{"compound": "diamond cubic silicon", "space_group": "Fd-3m", "system": "complex formed by substitutional indium and substitutional gold, charge -1, spin 1/2, about Cs symmetry, nucleus: Si with 4 Si at 2.35 to 2.37 Å, 2.36 Å from the atom with the most spin, mean of 2 alike", "method": "HSE", "remark": "the isotropic part lacks core polarization", "isotropic HFCC of ²⁹Si [MHz]": -14.0, "axial spin-dipolar term b of the ²⁹Si A-tensor (A∥ = a_iso + 2b) [MHz]": -3.69}
{"compound": "amorphous Y2Si2O7", "system": "one N2 molecule, at one cell's bottleneck, in a ring of 4 Y, 2 Si and 6 O atoms, centred 1.15 Å from the nearest atom of the undisturbed glass, closest contact N to O 2.32 Å", "method": "transition-state theory on r²SCAN+rVV10", "remark": "not checked against measurements; a learned potential made the glass; bonds of the glass change; a lower path may be missing; uncertain by an order of magnitude or more; a real film may be far more permeable", "log10 permeability coefficient (mol m⁻¹ s⁻¹ Pa⁻¹) for that cell at 25 °C, dilute gas": -71.1, "log10 permeability coefficient (mol m⁻¹ s⁻¹ Pa⁻¹) for that cell at 200 °C, dilute gas": -50.6, "log10 permeability coefficient (mol m⁻¹ s⁻¹ Pa⁻¹) for that cell at 400 °C, dilute gas": -40.2, "log10 permeability coefficient (mol m⁻¹ s⁻¹ Pa⁻¹) for that cell at 900 °C, dilute gas": -29.6}
{"compound": "gas-phase dissociative electron attachment e⁻ + MnCp(CO)2(PF3) → Mn(CO)2(PF3)⁻ + Cp", "method": "PBE0-D3(BJ)//ωB97X-D3(BJ)", "remark": "not checked against measurements; the double hybrid and the other functionals disagree; a ground state's spin is unsure", "thermochemical threshold at 0 K [eV]": 2.95}
{"compound": "ligand-exchange pathway from SiHCl3 + In(CH3)3 to SiHCl2CH3 + In(CH3)2Cl in the gas phase", "method": "ωB97X-D3(BJ)", "entropy of activation at 298 K with respect to the free reactants (singlet channel, 1 bar standard state) [J/(mol K)]": -197.2, "ΔZPVE from the separated reactants to the singlet TS [kJ/mol]": 7.7}
{"compound": "reaction Al(CH3CH(CH2)CH3)(Cp)* → Al(Cp)* + CH3CH(CH2)CH3* on Al/Cu-terminated η2-CuAl(001) (axes b < c < a)", "method": "harmonic transition-state theory on optB88-vdW//rev-vdW-DF2", "remark": "the same calculation in rev-vdW-DF2 missed its lab check on barriers", "log₁₀ of the forward rate constant k_f (s⁻¹) at 200 °C": 8.1, "log₁₀ of the forward rate constant k_f (s⁻¹) at 300 °C": 8.9, "log₁₀ of the forward rate constant k_f (s⁻¹) at 400 °C": 9.5, "log10(k_rev/s⁻¹) at 300 °C, per site at unit coverages": 6.4}
{"compound": "surface-hydroxylated m-ZrO2(-111) (4.5 OH_br/nm²)", "system": "C atom (bonded to 3 C) of intact adsorbed benzaldehyde, 0.75 nm⁻² coverage", "method": "r²SCAN+rVV10", "remark": "a bond of the surface opens", "minimum C–C bond length [Å]": 1.39, "longest C–C bond length [Å]": 1.52, "vertical position with respect to the top non-H surface atom prior to adsorption [Å]": 1.6}
{"compound": "hydroxylated α-cristobalite SiO2(101) (single silanols, 4.9 OH/nm²)", "system": "reaction O-H* + SiI4 → O-SiI3* + HI (first ligand exchange), calculated in a cell of 1.63 square nanometers", "method": "r²SCAN+rVV10", "change in zero-point energy from the adsorbed initial state to the transition state [eV]": 0.00, "vibrational zero-point contribution to the saddle-point energy relative to the reactants at infinite separation [eV]": 0.01, "zero-point vibrational energy (ZPVE) correction to the adsorption energy prior to reaction [eV]": 0.02, "ΔZPVE from isolated reactants to isolated products [eV]": -0.13}
{"compound": "Pd2Al3", "space_group": "P-3m1", "system": "D513 structure", "method": "r²SCAN", "Bader charge of Al on the site beside 6 Pd and 6 Al [e]": 1.80, "Bader charge of Al on the site beside 5 Pd and 6 Al [e]": 1.72}
{"compound": "Ga-Zn-O in the amorphous phase (Ga:Zn at. ratio 1:1)", "system": "O atom (bonded to 1 Ga and 2 Zn; 1.77 Å from the defect) at interstitial H (charge +1; as a hydroxyl; nearest metals Zn at 2.3 Å, Zn at 2.3 Å, Ga at 2.4 Å, Zn at 2.5 Å and Ga at 3.0 Å)", "method": "LAK on r²SCAN geometries", "remark": "such values missed their lab check; a learned potential made the glass", "C_Q(¹⁷O) [MHz]": 4.82}
{"compound": "amorphous In-Ga-Zn oxide (In:Ga:Zn = 3:1:2)", "system": "Zn atom (bonded to 6 O; 3.52 Å from the defect) at an O vacancy holding two H (charge 0; as two H on metals; the missing O was bonded to 1 In and 2 Zn; nearest metals Zn at 2.0 Å, In at 2.0 Å, Zn at 2.3 Å, In at 3.2 Å and Ga at 3.5 Å)", "method": "LAK on r²SCAN geometries", "remark": "such values missed their lab check; a learned potential made the glass", "⁶⁷Zn quadrupole coupling constant (C_Q) [MHz]": 12.2}
{"compound": "amorphous-phase Ga2O3", "system": "O atom (bonded to 3 Ga; 3.22 Å from the defect) at interstitial H (charge -1; as H on metal; nearest metals Ga at 1.6 Å, Ga at 2.0 Å, Ga at 2.7 Å, Ga at 2.9 Å and Ga at 2.9 Å)", "method": "LAK on r²SCAN geometries", "remark": "such values missed their lab check; a learned potential made the glass; usually not the lowest form at this charge", "C_Q(¹⁷O) [MHz]": 6.02}
{"compound": "Te-substituted AlAs (F-43m, 1.56% Te occupancy on the As site, 3.4×10²⁰ cm⁻³)", "system": "periodically doped with neutral impurities, r2SCAN cell parameters from before doping, excluding SOC", "method": "HSE06 on r²SCAN geometries", "remark": "this method missed its lab check", "E_F − E_V [eV]": 2.283, "optical (conductivity) effective mass of electrons [m_0]": 0.362, "plasma energy E_p without background dielectric screening [eV]": 1.14}
{"compound": "single titanium atom on the (110) face of silver", "method": "transition-state theory on RPBE with r²SCAN+rVV10's prefactor", "remark": "the same calculation in r2SCAN+rVV10 missed its lab check on barriers; the adatom is metastable, as it's lower once it enters or rearranges the surface", "rate constant k_hop(25 °C) per path, second easiest direction [s⁻¹]": 3.1e-09, "rate constant k_hop(100 °C) per path, second easiest direction [s⁻¹]": 5.7e-05, "rate constant k_hop(250 °C) per path, second easiest direction [s⁻¹]": 4.0, "rate constant k_hop(400 °C) per path, second easiest direction [s⁻¹]": 2000}
{"compound": "Cu (copper)", "space_group": "Fm-3m", "system": "cobalt impurity atom on the (111) facet, unreconstructed (557) slab with close-packed, square-faceted steps and 12.4 Å terraces, Co embedded in the outermost layer on central terrace Cu sites at 7.6 Å intervals parallel to the step", "method": "GGA-PBEsol", "local magnetic moment on Co [μ_B]": 1.4}
{"compound": "(0001) surface of β-Si3N4 bearing 6.0 NH2 and 6.0 NH per square nanometer", "system": "band of the N-H stretch of weakly hydrogen-bonded NH bonded to two Si (one mode per cell) at the reacting site before the step N-HfCl3* + N2H4 → N-HfCl2(NHNH2)* + HCl (earlier: HfCl4 binds at N-H and loses Cl as HCl), cell covering 1.5 square nanometres", "method": "r²SCAN+rVV10", "average length of the stretching bonds [Å]": 1.023, "Cartesian interatomic force constant along the bond [eV/Å²]": 37.6, "H···N hydrogen-bond length [Å]": 2.26}
{"compound": "anatase titania", "system": "titanium-site vanadium, N↑ − N↓ equivalent to 1 μB at q = +2 and 0 μB at q = +1", "method": "DD-r²SCAN", "remark": "the same atoms are lower as another defect; the host also self-traps holes; from an extrapolated curve; such barriers missed their lab check, and real ones can be far lower", "classical h⁺ capture barrier (CCD curve crossing, q_initial = +1) [eV]": 0.03, "ΔE_b for h⁺ capture (Marcus), initial charge state +1 [eV]": 0.04}
{"compound": "•C≡Si_3 centre near the polar-face 4H-SiC/SiO2 interface", "system": "0.8 Å into the 4H-SiC from interface 2, the C face, (000-1), of 4H-SiC against SiO2, total charge 0, reaction: C-H → bare C + H in a nearby bond", "method": "HSE06 + transition-state theory with a kT/h prefactor", "remark": "one path at one site in one model; this method missed its lab check", "log10 of the zero-point-energy-corrected forward reaction frequency in Hz (s⁻¹) at 125 °C": -33.0, "log10 of the zero-point-energy-corrected forward reaction frequency in Hz (s⁻¹) at 400 °C": -14.0}
{"compound": "reaction Al(C2H5)3* → Al(C2H5)2* + C2H5* on Al-terminated Al3Ti(110) precovered with 5.0 C2H5 per nm²", "system": "1.4 nm² of surface per periodic cell", "method": "optB88-vdW//rev-vdW-DF2", "remark": "the same calculation in rev-vdW-DF2 missed its lab check on clean surfaces' barriers; the layer rearranges into a higher form than its reference, and a lower one may exist; further bonds break past the saddle", "E_TS relative to the gas-phase reactant [eV]": 0.70}
{"compound": "CuCl2 (001)", "system": "reaction Cu* + 2 Cl* + CNCH3(g) → Cu vacancy + CuCl2(CNCH3)(g) at a top Cu atom (originally bonded to 4 Cl), simulation cell with a 1.67 nm² cross-section parallel to the surface", "method": "RPBE//r²SCAN+rVV10", "remark": "not checked against measurements; a lower magnetic state may exist; its electronic state is in doubt", "overall ΔE per removed atom [eV]": 0.24}
{"compound": "outward O diffusion at Ru(10-11)", "system": "θ_O = 1.5 nm⁻², IS: lowest subsurface minimum at depth ≤ 2.15 Å, FS: lowest on-surface minimum", "method": "r²SCAN+rVV10 + harmonic transition-state theory on rescaled rev-vdW-DF2 geometries and vibrations", "remark": "the same calculation in rev-vdW-DF2 missed its lab check", "log₁₀(k/s⁻¹) at 200 °C": 12.8, "log₁₀(k/s⁻¹) at 300 °C": 12.9, "log₁₀(k/s⁻¹) at 400 °C": 13.0}
{"compound": "gaseous InMe2(OSiMe3)", "system": "name: dimethyl(trimethylsiloxo)indium", "method": "G0W0@ωB97X-D3(BJ)//ωB97X-D3(BJ)", "remark": "not checked against measurements", "ionisation energy of occupied level 14, counted from the highest, degenerate levels grouped [eV]": 24.2, "ionisation energy of occupied level 15, counted from the highest, degenerate levels grouped [eV]": 24.6, "ionisation energy of occupied level 16, counted from the highest, degenerate levels grouped [eV]": 28.4}
{"compound": "Al/Rh(111) (single adatom, B step, triangular microfacet)", "method": "transition-state theory on PBEsol", "remark": "the same calculation in r2SCAN+rVV10 missed its lab check on barriers", "step-down hop rate per path at 25 °C [s⁻¹]": 390, "step-down hop rate per path at 100 °C [s⁻¹]": 40000, "step-down hop rate per path at 250 °C [s⁻¹]": 8e+06, "step-down hop rate per path at 400 °C [s⁻¹]": 1.5e+08}
{"compound": "monoclinic hafnium dioxide", "space_group": "P21/c", "system": "complex formed by hafnium-site lutetium and hafnium-site lutetium, charge -1, spin 1/2, about C1 symmetry, nucleus: Lu with 7 O at 2.15 to 2.32 Å, part of the defect, 2.3 Å from the atom with the most spin", "method": "PBEsol on HSE06 geometries", "remark": "this charge is never the stable one; the isotropic part lacks core polarization", "A_iso(¹⁷⁵Lu) [MHz]": -18.1, "anisotropic ¹⁷⁵Lu hyperfine constant b (A∥ = a + 2b) [MHz]": 2.66}
{"compound": "interstitial O near the interface of amorphous HfO2 on amorphous In2O3", "system": "3.4 Å into the amorphous HfO2 from interface 2, bonded to 3 Hf + 1 O at charge 0, bonded to 3 Hf at charge -2", "method": "r²SCAN", "remark": "one site in one model; its depth differs with its charge; the same calculation in HSE06 missed its lab check", "effective correlation energy U_eff at charge state -1 [eV]": -0.41}
{"compound": "ScF3(100) at its sixfold site", "system": "top Sc atom (originally bonded to 6 F) carrying 1 py (py = pyridine), 1.62 nm² cell", "method": "r²SCAN+rVV10", "remark": "a state may be metastable", "Bader net atomic charge (NAC) of Sc [e]": 2.26, "total Bader charge of the ligands [e]": 0.14, "displacement of the Sc atom away from the surface [Å]": -0.25, "shortest bond length between the Sc atom and the surface [Å]": 1.96, "number of remaining Sc–surface bonds": 5}
{"compound": "hexagonal gallium(III) nitride", "system": "gallium-site cadmium, charge 0, spin 1/2, about Cs symmetry, nucleus: Ga with 4 N at 1.92 to 1.96 Å, 5.17 Å from the atom with the most spin, mean of 2 alike", "method": "DD-PBE0 on HSE06 geometries", "⁶⁹Ga quadrupolar coupling constant C_Q [MHz]": -6.96, "spin-up minus spin-down electron count in the atom's Voronoi cell [electrons]": 0.003}
{"compound": "amorphous oxide with a metal composition of In:Ga:Zn = 1:2:1", "system": "In atom (neighbours O at 2.04, 2.12, 2.15, 2.17 and 2.19 Å; nearest metal Ga at 3.06 Å), defect-free quenched configuration #8", "method": "HSE06 ΔSCF on r²SCAN geometries", "remark": "not checked against measurements; a learned potential made the glass", "In 3d core-level shift (CLS) from the mean In binding energy in the pristine film [eV]": 0.41}
{"compound": "Ga-Zn-O in the amorphous phase (Ga:Zn at. ratio 1:2)", "system": "O atom (bonded to 4 Zn; 3.12 Å from the defect) at an O vacancy holding one H (charge -1; as H on metal; the missing O was bonded to 4 Zn; nearest metals Zn at 1.8 Å, Zn at 1.8 Å, Zn at 2.0 Å, Zn at 2.2 Å and Ga at 3.1 Å)", "method": "r²SCAN", "remark": "not checked against measurements; a learned potential made the glass; it may ionize in a larger cell; metals trap two of the electrons, and in HSE06 such forms are almost never as stable as charge +1; without the cell's charged background, about 0.2 eV higher per unit of positive charge; with the core hole its sign may differ", "initial-state oxygen 1s core-electron binding energy minus its mean value in the film without defects [eV]": 0.08, "initial-state contribution to the O 1s binding energy shift, referenced to the same atom with no defect present [eV]": -0.04}
{"compound": "Ag_i in amorphous HfO2", "system": "defect charge 0, energetically preferred site of each cell, arithmetic mean over cells", "method": "HSE06 on r²SCAN geometries", "remark": "not checked against measurements; a learned potential made the glass; an electronic state is unsure; the glass settled further in some cells", "E_sol (ref. free Ag atom) [eV]": 0.26}
{"compound": "elementary step Ru(cyclo-CH2CHCHCHCHCH)(CO)3* → Ru(CO)3* + cyclo-CH2CHCHCHCHCH* on RuAl(110) (Al/Ru-terminated)", "method": "harmonic transition-state theory on r²SCAN+rVV10//rev-vdW-DF2", "remark": "the same calculation in rev-vdW-DF2 missed its lab check on barriers; a ligand is bound by another atom than usual; an earlier saddle may be higher; the slab's lower magnetic state isn't used", "log₁₀ of the forward rate constant k_f (s⁻¹) at 200 °C": 9.3, "log₁₀ of the forward rate constant k_f (s⁻¹) at 300 °C": 10.1, "log₁₀ of the forward rate constant k_f (s⁻¹) at 400 °C": 10.7}
{"compound": "Ga-Zn-O in the amorphous phase (Ga:Zn at. ratio 2:1)", "system": "O atom (bonded to 3 Ga; 2.49 Å from the defect) at an O vacancy (charge +2; the missing O was bonded to 2 Ga and 1 Zn; nearest metals Ga at 1.8 Å, Zn at 2.3 Å, Ga at 2.4 Å, Ga at 3.1 Å and Ga at 3.1 Å)", "method": "HSE06 on r²SCAN geometries", "remark": "such values missed their lab check; a learned potential made the glass", "C_Q(¹⁷O) [MHz]": 4.98}
{"compound": "zinc on the hafnium site near the interface of a-HfO2 on a-InGaZn4O7", "system": "2.5 Å from interface 1 in a-HfO2, coordinated by 7 O", "method": "HSE", "remark": "one site in one model; this method missed its lab check", "isotropic 17O hyperfine parameter at the most spin-polarized atom in charge state -1 [MHz]": -43.9}